{"compound": "NaSr4B3N6", "space_group": "Im-3m", "method": "DFT (r2SCAN)", "heat of formation [eV atom⁻¹]": -1.26}
{"compound": "γ′-Cu₃Al", "method": "DFT (r2SCAN)", "heat of formation [eV atom⁻¹]": -0.20, "experiment": "Cu3Al (phase not stated): formation enthalpy -16.8 kcal/mol (298 K)"}
{"compound": "Mn₂FePb₃", "space_group": "#65", "method": "DFT (r2SCAN)", "heat of formation [eV atom⁻¹]": 0.17}
{"compound": "ungemachite (K₃Na₈Fe(NO₃)₂(SO₄)₆·6H₂O)", "method": "r²SCAN+U+rVV10", "heat of formation [eV atom⁻¹]": -1.61}
{"compound": "CdBeS₂", "space_group": "#122", "method": "DFT (r2SCAN)", "heat of formation [eV atom⁻¹]": -0.98}
{"compound": "Tl8TeS7O24F8", "space_group": "Cm", "method": "hybrid DFT (HSE06)", "heat of formation [eV atom⁻¹]": -1.44}
{"compound": "Pt₇Sn₈MoS₈", "space_group": "#1", "method": "DFT (r2SCAN)", "heat of formation [eV atom⁻¹]": -0.56}
{"compound": "CaCdSiSe₄", "space_group": "#40", "method": "r²SCAN+rVV10", "heat of formation [eV atom⁻¹]": -1.08}